Simulation summary

Calculations on rhombohedral KBiO$_2$ (R-3m) with SevenNet-l3i5 (machine-learned potential) yield a shear modulus (Hill average) of 32.29 GPa, a Young's modulus (Hill average) of 82.43 GPa, an elastic constant C11 of 130.6 GPa, an elastic constant C12 of 45.50 GPa, an elastic constant C13 of 30.53 GPa and an elastic constant C33 of 91.03 GPa.